Formula & Case & Theory & Remark & Passivation reaction energy (negative if exothermic) exchanging atoms with orthorhombic S8 (Fermi level at mid-gap of 4H-SiC) [eV] & Passivation reaction energy (negative if exothermic) from H2S, releasing H2 (Fermi level at mid-gap of 4H-SiC) [eV] \\
\hline
Si dangling bond with C, C, N back bonds plus an extra S, near the interface of nitrided SiO$_{2}$ and 4H-SiC(11$\bar{2}$0) & distance 0.7 Å from interface 2 into 4H-SiC & r2SCAN meta-GGA & one site in one model; the site was built around H, so may be tight; a lower structure may be missing; not checked against measurements & -0.36 & -0.08 \\